When a Ga atom (bonded to 4 O; 2.80 Å from the defect) at interstitial H (charge -1; as a hydroxyl; nearest metals Zn at 2.3 Å, Ga at 2.3 Å, In at 2.5 Å, Ga at 2.8 Å and In at 2.8 Å) in a-InGaZnO4 (cooling rate 3 K/ps) is calculated with LAK on r²SCAN geometries (remark: such values missed their lab check; a learned potential made the glass; it may ionize in a larger cell; metals trap two of the electrons, and in HSE06 such forms are almost never as stable as charge +1), the quadrupole coupling C_Q of ⁷¹Ga is 25.1 MHz.